Simulation summary

| Crystal | System | Method | Remark | ¹¹⁵In NMR quadrupolar coupling parameter C_Q [MHz] |
|---|---|---|---|---|
| amorphous InGaZnO4 of low density (4.75 g/cm³) | In atom (bonded to 5 O; 3.92 Å from the defect) at an O vacancy (charge 0; the missing O was bonded to 1 In, 2 Ga and 1 Zn; nearest metals Ga at 1.6 Å, In at 2.1 Å, Ga at 2.2 Å, Zn at 2.5 Å and Ga at 2.9 Å) | LAK on r2SCAN geometries | such values missed their lab check, which had only other elements; a learned potential made the glass | -185 |